Cl substituting for Ti at the (101) twin boundary in C54 TiSi2 (substituting on the most compressed Ti site, one solute atom per 0.80 nm², with a the shortest axis and c the longest) was studied in r2SCAN meta-GGA (remark: not checked against measurements; the solute relaxes over 1 Å off that site), where its segregation energy from a substitutional site in bulk TiSi2 (negative if bound) equals 0.25 eV.